First-principles data

Compound	Space group	Functional	Remark	Mixing energy relative to HfO2 and TiO2 in the P42/nmc structure [meV/atom]
Hf3TiO8	I-42m	r²SCAN	doubtful: it includes the strain energy of another functional's geometry	-30.03
HfTiO4	I41/a	MS2	doubtful: it includes the strain energy of another functional's geometry	-60.78